CdAlSbSe in R3m was studied in DFT-PBEsol, where its electron band mass equals 0.07 m0.
C16H4Cl4N4 in P-1 was studied in rVV10 (remark: doubtful), where its electron band mass equals 4.06 m0.
PbZnSSe in P6₃mc was studied in DFT (r2SCAN), where its electron band mass equals 0.42 m0.
LiNbRhTl in F4̄3m was studied in DFT (LDA), where its electron band mass equals 0.34 m0.